With optB88-vdW//rev-vdW-DF2, we obtain for the reaction between adsorbed cyclopentadienyl and an adsorbed oxygen atom on rhodium (111) giving cyclo[CCHCHCHCH] and OH (both adsorbed) (remark: the same calculation in rev-vdW-DF2 missed its lab check) an activation barrier with respect to the separately adsorbed reactants of 1.76 eV. Calculations on a (100) 180° domain wall decorated with an oxygen vacancy in tetragonal PbTiO3 (a, b lattice-matched to SrTiO3, defect charge +2 e, position (0.5, 0.5, 0) in fractions of the non-polar parent unit cell, 1 defect/145 Å² of domain wall) with r²SCAN on r²SCAN+rVV10 geometries (remark: not checked against measurements; uncorrected for its images' field, which can attract the wall) yield a trapping energy of the defect at the domain wall, positive if attractive of 0.333 eV and an absolute domain-to-domain energy difference of the defect of 0.001 eV. With LDA, we obtain for monoclinic Hf0.5Zr0.5O2, space group P21/c, doped with ytterbium (12.5% of cation sites) and containing 3.12% compensating oxygen vacancies (fully relaxed, single Hf14Zr14Yb4O62 SQS) (remark: not checked against measurements) a min(apc, bpc, cpc) of 5.120 Å, an intermediate pseudocubic lattice constant of 5.160 Å and a longest pseudocubic lattice parameter of 5.267 Å. With optB88-vdW//rev-vdW-DF2, we obtain for C adatom on Ru(0001) already carrying 9.8 O atoms/nm² (1.02 nm² surface supercell) (remark: the same calculation in rev-vdW-DF2 missed its lab check on clean surfaces) a ΔEf [CH4(g)/H2(g) reference] of 2.52 eV and a change in adsorption energy relative to the clean surface (positive = weaker binding) of 1.36 eV. Calculations on layered hexagonal (held flat) Al0.67Sc0.33N with O on 6.25% of the anion sites and compensating vacancies on 2.08% of the cation sites (stress-free, one quasi-random Al31Sc16N45O3 cell) with r²SCAN+rVV10 (remark: not checked against measurements) yield an E − Ewz of 86.3 meV per formula unit. With r²SCAN (VASP), we obtain for yttrium replacing aluminum at the intrinsic stacking fault on the (111) plane in aluminum monophosphide (AlP) (space group F-43m) (defect charge 0, its bulk site taken as zero) (remark: not checked against measurements) an E_seg (hexagonal stacking, 0.4 Å from the fault midplane toward the cation face) of -0.161 eV, a site energy at 2.8 Å from the fault center toward the anion face (hexagonal stacking) of -0.035 eV, an E_seg (cubic stacking, 3.6 Å from the fault midplane toward the cation face) of -0.133 eV, a relative energy of the site in a cubic-stacked layer 5.9 Å from the fault centre towards the anion-terminated face of 0.001 eV and an E_seg (cubic stacking, 9.9 Å from the fault midplane toward the cation face) of -0.001 eV. Calculations on a surface Ni atom (bonded to 6 Al and 3 Ni, and to C of the adsorbate; level with the adsorbate-free surface's top heavy atom; one of 2 alike) beside intact adsorbed CF on bare NiAl(110) (coverage 1.08 per nm²) with r²SCAN on r²SCAN+rVV10 geometries (remark: at best metastable, as a reacted form is lower) yield a Bader charge on Ni in the ground state of -1.15 e and a q_Bader(Ni) with the core hole (hole charge included) of -0.55 e. With r²SCAN+rVV10, we obtain for polar orthorhombic (Pca21) HfO2 with In on 3.12% of the cation sites and Nb on 3.12% of the cation sites (stress-free, one quasi-random Hf30InNbO64 cell, uniform polarization reversal with the polar and spacer layers swapping roles) (remark: not checked against measurements) a polarization reversal barrier of 82.7 meV per formula unit, an end-point energy difference of the switching path (final minus initial) at fixed dopant arrangement of -0.1 meV per formula unit and a spontaneous polarization Ps (half the switched charge along c) of 53.8 μC/cm2. With r²SCAN+SOC + Boltzmann transport with a constant mean free path, we obtain for Y2CoGa8 (space group P4/mmm) (geometry optimized at the r²SCAN level) (remark: the same calculation in r2SCAN missed its lab check; so anisotropic that a polycrystal's value can lie far from the mean) a low-field ordinary Hall constant at 295 K for a field applied along the a direction (positive if hole-like) of -2.72 ×10⁻¹⁰ m³/C, a RH (ordinary, B → 0, B ∥ c, T = 295 K, negative if electron-like) of -3.46 ×10⁻¹⁰ m³/C and an ordinary Hall coefficient R0 in the weak-field limit at 295 K, averaged over directions (negative for electron-like carriers) of -2.97 ×10⁻¹⁰ m³/C. With rev-vdW-DF2, we obtain for Fe_Se in free-standing monolayer 2H-MoSe2 a favoured charge state q for EF in the middle of the gap of 0.00 e. With B2GP-PLYP-D3(BJ)//ωB97X-D3(BJ), we obtain for gaseous Mo(OH)4 (name: tetrahydroxomolybdenum) (remark: not checked against measurements; a ground state's spin is unsure) an EA (adiabatic) of 0.77 eV and a VDE of the anion of 2.08 eV. Calculations on an O atom (neighbours Zn at 1.93 Å (which has 3 O), Zn at 1.97 Å (4 O), In at 2.11 Å (5 O), Zn at 2.26 Å (4 O); 3.2 Å from the defect) at interstitial H (charge -1; as H on metal; nearest metals Zn at 1.7 Å, Zn at 1.8 Å, In at 3.1 Å, In at 3.4 Å and Zn at 3.7 Å) in amorphous InGaZnO4 of low density (5.24 g/cm³) with LAK ΔSCF on r²SCAN geometries (remark: not checked against measurements; a learned potential made the glass; the structure isn't a minimum in HSE06; usually not the lowest form at this charge; includes a lasting rearrangement of the glass; without the cell's charged background, about 0.2 eV higher per unit of positive charge) yield a ΔEB(O 1s) with respect to the pristine-film O average of -0.31 eV. With r²SCAN+rVV10, we obtain for a tetragonal BaTiO3(001) film (space group P4mm) between two short-circuited NiO2-terminated LaNiO3(001) electrodes (17 cation planes thick, ending in BaO, cubic perovskite LaNiO3 strained to fit the film, abrupt single-domain model, at the interface that the polarization points toward) (remark: not checked against measurements) a d_int (last cation plane of the film to first plane of the electrode) of 1.93 Å, a rumpling of the electrode's first atomic plane of 0.15 Å, a Bader charge summed over the near half of the electrode, per interface area of -1.97 e/nm², a mean QTAIM charge of the outermost O atoms in the film of -1.19 e and a maximum protrusion of film oxygen beyond the film's outermost cations of -0.10 Å. With LDA, we obtain for tetragonal (P42/nmc) HfO2 with Sn on 3.12% of the cation sites (stress-free, one quasi-random Hf31SnO64 cell) (remark: not checked against measurements) an average high-frequency dielectric constant ε∞ of 5.22. With a collision-limit estimate on ωB97M(2)//PBE0-D3(BJ), we obtain for the gas-phase reaction SnMe2(NMe2)2 → SnMe2(NMe2) + NMe2 (remark: not checked against measurements) an upper bound on log10(k∞/s⁻¹) at 200 °C of -9.0, an upper bound on log10(k∞/s⁻¹) at 300 °C of -4.0 and an upper bound on log10(k∞/s⁻¹) at 400 °C of -0.5. Calculations on gaseous RhF2(NH2) (name: amidodifluororhodium) with PBE0-D3(BJ)//ωB97X-D3(BJ) (remark: not checked against measurements) yield a VDE of the anion of 2.96 eV. Calculations on one Al atom on free-standing monolayer h-BN with a single B vacancy, at 2% biaxial tension with r²SCAN+rVV10 (remark: this method missed its lab check) yield a binding energy at the most stable site, relative to the free atom (positive = bound) of 11.44 eV, an energy at the most stable site relative to bulk Al of -7.71 eV and an energy relative to an adatom on the pristine sheet at its deepest site of -11.11 eV. Calculations on As on Al's site in alpha-Al2O3 (space group R-3c) (charge -3, spin 1/2, about C1 symmetry, nucleus: Al with 6 O at 1.85 to 2.02 Å, 2.67 Å from the atom with the most spin) with DD-PBE0 on HSE06 geometries (remark: this charge is never the stable one; the isotropic part lacks core polarization) yield an isotropic hyperfine parameter a for ²⁷Al of 14.6 MHz and an axial part b of the aluminum-27 hyperfine interaction (A∥ = A_iso + 2b) of 4.94 MHz. With r2SCAN, we obtain for an O atom (bonded to 1 In and 3 Zn; 2.90 Å from the defect) at an O vacancy holding one H (charge -1; as H on metal; the missing O was bonded to 1 In and 3 Zn; nearest metals Zn at 1.6 Å, Zn at 1.8 Å, In at 2.0 Å, Zn at 2.2 Å and Zn at 3.1 Å) in amorphous indium gallium zinc oxide with an atomic ratio of In:Ga:Zn = 5:1:6 (remark: not checked against measurements; a learned potential made the glass; it may ionize in a larger cell; metals trap two of the electrons, and in HSE06 such forms are almost never as stable as charge +1; without the cell's charged background, about 0.2 eV higher per unit of positive charge; with the core hole its sign may differ) an O 1s binding energy shift without final-state effects, relative to the O average in the defect-free film of -0.48 eV and an O 1s BE shift (initial state only, same atom, defective minus pristine) of 0.19 eV. With rev-vdW-DF2, we obtain for the reaction Ti(CH3CH(CH3)O)(NH2)* + H* → Ti(NH2)* + CH3CH(CH3)OH* on N/Ti-terminated TiN(100) a dTS(Ti-O), breaking bond of 3.44 Å, a r(O···H) of the newly forming bond in the transition structure of 0.98 Å, a magnitude of the imaginary frequency at the transition state in the rigid-slab approximation of 78 cm^-1, a Q_ads^TS (Bader, net) of 0.13 e and an E_ZPE(TS) − E_ZPE(IS) of 0.12 eV. With r²SCAN-D4//ωB97X-D3(BJ), we obtain for the electron-induced dipolar dissociation of gaseous OCH3 into O⁻ and CH3⁺ (parent molecule: methoxy radical) (remark: not checked against measurements) a thermochemical reaction threshold ΔE(0 K) of 12.56 eV. With r²SCAN+rVV10, we obtain for the reaction C5H7O2* + H* → Hacac at a full inhibitor layer of acetylacetone (enol) (bound by Hacac + OH* → C5H7O2* + H2O; 2.0 per nm²) on amorphous TiO2 with 4.1 OH per nm² (1.46 nm² cell) (remark: this method missed its lab check on layers' densities and losses; one patch of a glass that a learned potential made) a reaction energy to the adsorbed products of 0.33 eV, an energy of reaction to the separated products of 1.89 eV and a byproduct desorption energy, E_des of 1.56 eV. With r²SCAN ΔSCF on r²SCAN+rVV10 geometries, we obtain for a surface W atom (bonded to 10 W, and to Br of the adsorbate; level with the adsorbate-free surface's top heavy atom; one of 4 alike) beside reacted HfBr4 (split into Br2Hf (on W) and 2 × Br (on W)) on bare W(110) slab (at a coverage of 0.88/nm²) (remark: its lab check passed, but had no case like this; other products may be lower) a W 4f7/2 core-level binding energy (CLBE, Fermi-level reference, aligned to one measured peak) of 31.19 eV, an EB(W 4f7/2) − EB(substrate W 4f7/2) of -0.20 eV, a W 4f7/2 XPS shift due to initial-state effects, measured from the substrate's own peak of -0.04 eV and a final-state contribution to the W 4f7/2 core-level shift relative to the substrate peak of -0.16 eV. With ωB97M-V//ωB97X-D3(BJ), we obtain for the gas-phase reaction Zr(N(CH3)2)4 + cyclo[OSiH2OSiH2] → Zr(OSiH2OSiH2N(CH3)2)(N(CH3)2)3 (second reactant: a molecular model of a siloxane ring of two Si; surface modeled: silica) (remark: not checked against measurements) an enthalpy of the singlet transition state for step 2 of 2 relative to the separated reactants at 298 K of -129.5 kJ/mol. Calculations on the N-O pair, with N interstitial and O substituting off-center for Ir, in iridium (Ir) (space group Fm-3m) (108-site supercell, N–O distance 2.27 Å, no shared host neighbors, N coordinated by 3 Ir and O by 3 Ir) with r2SCAN yield a displacement of O from the ideal lattice site of 1.23 Å. With ωB97M-V//ωB97X-D3(BJ), we obtain for gaseous PtF (name: platinum monofluoride) a platinum 5d content of the orbital vacated by vertical electron removal of 76 %, a fluorine 2p content of the orbital vacated by vertical electron removal of 23 % and an RMS radius of the vertically ionized orbital of 1.2 Å. With r2SCAN, we obtain for an O atom (bonded to 3 In; 3.12 Å from the defect) at interstitial H (charge -1; as H on metal; nearest metals In at 1.8 Å, In at 2.0 Å, Ga at 2.8 Å, Zn at 3.3 Å and Zn at 3.4 Å) in amorphous indium gallium zinc oxide with an atomic ratio of In:Ga:Zn = 4:2:3 (remark: such values missed their lab check; a learned potential made the glass; usually not the lowest form at this charge; includes a lasting rearrangement of the glass) a ¹⁷O QCC (C_Q) of -3.27 MHz and an asymmetry ηQ of the quadrupole coupling tensor of 0.86. With RPBE//rev-vdW-DF2, we obtain for CpH adsorbed on Si-terminated hexagonal MoSi2(10-11) (remark: the same calculation in rev-vdW-DF2 missed its lab check) an adsorption energy ΔE_ads (exothermic negative) of -0.42 eV and a ΔEf [CH4(g)/H2(g) reference] of 6.08 eV. Calculations on a free-standing (110) slab of polar orthorhombic (Pca21) Hf0.5Zr0.5O2 with 8 cation layers (-1.5% in-plane biaxial strain, no adsorbates, polar axis along [001], Hf and Zr on alternating planes) with r²SCAN+rVV10 (remark: not checked against measurements) yield a surface energy (mean of both faces, relative to the equally strained crystal) of 2.05 J/m2, a total energy minus that of the strain-free bulk P21/c structure of 633.0 meV per cation, a bulk energy change from the unstrained monoclinic (P21/c) phase to the parent crystal at the slab's strain of 61.1 meV per cation and an abs. face-to-face vacuum-level offset of 0.00 eV. With r²SCAN on r²SCAN+rVV10 geometries, we obtain for a freestanding HfO2 membrane with (100) faces and 6 cation layers, derived from the monoclinic P21/c polymorph (both in-plane lattice parameters strained by +1.5%, bare faces) (remark: not checked against measurements) a surface energy (mean of both faces, relative to the equally strained crystal) of 1.91 J/m2, a total energy minus that of the strain-free bulk P21/c structure of 569.7 meV per cation, a bulk energy change from the unstrained monoclinic (P21/c) phase to the parent crystal at the slab's strain of 13.7 meV per cation and an abs. face-to-face vacuum-level offset of 0.00 eV. With harmonic transition-state theory on optB88-vdW//rev-vdW-DF2, we obtain for the dissociation step *cyclo[C(CH2CH3)(SiI)CHCHCHCH] → *C5H4Et + *SiI on IrSi(011) (Si-terminated, axes b < a < c) (remark: the same calculation in rev-vdW-DF2 missed its lab check on barriers) a log₁₀ of the forward rate constant kf (s⁻¹) at 200 °C of 2.0, a log₁₀ of the forward rate constant kf (s⁻¹) at 300 °C of 3.9 and a log₁₀ of the forward rate constant kf (s⁻¹) at 400 °C of 5.3. Calculations on aqueous-phase HF2⁻-induced scission of the silicon–nitrogen bond in SiH2(NH2)-NHSiH3 (a cluster representing hydrogen-rich nitride or polysilazane) (plus 3 explicit H2O, etchant conc. 1 M, proceeding associatively) with PBE0-D3(BJ)/SMD//B3LYP-D4 (remark: this method missed its lab check; probably overstates the barrier, as another protonated group would leave first; ωB97M-V's Si-N barriers are far below those from measured etch rates) yield a maximum Gibbs energy rise from the reactants or any minimum to a later transition state at 25 °C of 47.4 kJ/mol and a common logarithm of the transition-state theory (TST) rate per bond per second in 1 molar etchant at 25 °C of 4.5.